[DFT-LDA] IrAsTe [Pmn21], +1% biaxial strain in the (100) plane: cell volume per atom = 20.5 Å^3/atom
[r²SCAN] ZnNiGaAl [P4mm]: cell volume per atom = 13.5 Å^3/atom